r2SCAN on r2SCAN+rVV10 geometries run on hydroxylated monoclinic ZrO2(-111), with 4.5 bridging OH per nm², O atom (bonded to C and Si) of intact adsorbed Si(OEt)4, coverage 0.75 per nm² (remark: a bond of the surface opens) finished: O Bader charge (ground state) = -1.38 e, Bader charge on O in the core-hole state, including the charge of the hole = -0.79 e, Bader electron gain ΔN of the adsorbate in response to core ionization (overestimates the transferred charge) = 0.14
r2SCAN run on HfN (Fm-3m), Ga on Hf's site at the coherent twin boundary through the cations on (111) (remark: not checked against measurements) finished: segregation energy at the site closest to the fault plane (negative = bound) = 0.745 eV, segregation energy at the lowest-energy site near the fault (negative = bound) = -0.080 eV, Δγ per 1% of sites (dilute random solution estimate) = 8.5 mJ/m²